Calculated properties

crystal; case; method; remark; forward activation barrier from the adsorbed reactant [eV]
reaction IrCp(CO)2* → IrCp(CO)* + CO* on Ir(111) precovered with 5.6 CO per nm²; slab area 1.61 × 10⁻¹⁴ cm² per cell; r²SCAN+rVV10//rev-vdW-DF2; "the same calculation in rev-vdW-DF2 missed its lab check on clean surfaces' barriers; an adsorbate's ring lies on the surface, and has nearly left its metal"; 0.20